| compound | symmetry | theory | position of the strongest infrared absorption band [1/cm] | highest infrared intensity among the vibrational modes [km/mol] | total infrared intensity [km/mol] | highest infrared-active longitudinal optical mode frequency [1/cm] |
|---|---|---|---|---|---|---|
| BaMo2O5(SeO3)2 | Cmc2_1, #36 | r2SCAN meta-GGA | 567 | 2395 | 14496 | 986 |